KBr3 (R-3m), (11-20) surface, 10.6 Å film by TASK => ionization potential 6.57 eV
YSiTe₃, isolated sheet by HSE06 => ionization potential 6.24 eV
RhAsP (1 0 0) surface (P2₁/c, No. 14), 10.9 Å thick film by SCAN+rVV10 => ionization potential 5.33 eV
AgCuIn2Se4 (I-42m), (100) surface, 14.8 Å film by HSEsol => ionization potential 6.22 eV